We ran r²SCAN+rVV10 on polar orthorhombic (Pca21) Hf0.5Zr0.5O2 with Sb on 12.5% of the cation sites and compensating vacancies on 3.12% of the O sites (stress-free, one quasi-random Hf14Zr14Sb4O62 cell, single domain, axis 1 the long one and 3 along the polarization as counted from fluorite) (remark: functionals disagree widely) and found that its electronic (clamped-ion) part of the piezoelectric coefficient e33 is 0.63 C/m² and its e33 (internal-strain contribution) is -2.69 C/m².